First-principles data

The Si-Hf pair (SiN–HfSi) in beta-trisilicon tetranitride (P63/m, no. 176) (charge -2, spin 1/2, on the N site with 3 Si at a mean 1.74 Å, about C1 symmetry, nucleus: N with 3 Si at 1.70 to 1.83 Å, 2.73 Å from the atom with the most spin) was studied in PBEsol on HSE06 geometries, where its isotropic ¹⁴N hfcc equals 2.78 MHz, its ¹⁴N dipolar HFCC A_dip (A∥ = A_iso + 2A_dip) equals 1.34 MHz, its CQ(¹⁴N) equals -2.10 MHz and its integrated spin magnetization in the atom's Voronoi volume equals 0.027 electrons. Ge(100)-(2×1):H (one H on each dimer atom) with 6.3 H per nm² replaced by Cl (surface unit cell of 1.28 nm²) was studied in r2SCAN+rVV10, where its initial-state mean Bader charge of the surface germanium atoms that go on to bond 1 added Cl equals 0.31 e, its Q_Bader (mean, after modification) of surface Ge bonded to 1 added Cl equals 0.52 e, its dbb(Ge–Ge), mean over intact back bonds, before modification, surface Ge bonded to 1 added Cl equals 2.463 angstrom and its average length of the unbroken Ge–Ge back bonds after surface modification, for surface Ge atoms with 1 added Cl attached equals 2.472 angstrom. The Si-Li pair (SiGa–LiGa) in monoclinic gallia (charge +1, spin 1, on the Ga site with 4 O at a mean 1.84 Å and the Ga site with 4 O at a mean 1.84 Å, about C1 symmetry, nucleus: O with 2 Ga at 1.90 to 2.01 Å and 1 Li at 1.95 Å, 2.95 Å from the atom with the most spin) was studied in r2SCAN on HSE06 geometries (remark: in a test radical the isotropic part was over 25% off the all-electron value), where its isotropic ¹⁷O hyperfine constant A_iso equals -51.3 MHz and its anisotropic ¹⁷O hyperfine coupling constant b (A∥ = a + 2b) equals -58.0 MHz. An O atom (bonded to 2 In and 2 Zn at 1.94 to 2.20 Å) in amorphous In-Zn oxide (In:Zn = 1:2) (defect-free, quenched sample 3) was studied in LAK on r2SCAN geometries (remark: such values missed their lab check; a learned potential made the glass), where its C_Q (e²qQ/h) of ¹⁷O equals -1.51 MHz.